Computed values

According to r2SCAN on PBEsol geometries, Cu randomly substituted for Al in Cu<sub>2</sub>Al<sub>3</sub> (#164) (6.0 per 100 lattice sites, or 10% of the Al sites) has an estimated relative weight of Al states in the Fermi-level PDOS of 30 % and an estimated relative weight of Cu states in the Fermi-level PDOS of 70 %.
According to r2SCAN on PBEsol geometries, Ir randomly substituted for Ni in NiAl (#221) (2.8 per 100 lattice sites, or 6% of the Ni sites) has an estimated relative weight of Ni states in the Fermi-level PDOS of 86 %, an estimated relative weight of Al states in the Fermi-level PDOS of 8 % and an estimated relative weight of Ir states in the Fermi-level PDOS of 6 %.